Computed values

Compound  Space group  Method  ΔE$_{f}$ [eV per atom]
alpha′-InAg$_{3}$  Pm-3m  r2SCAN meta-GGA  -0.04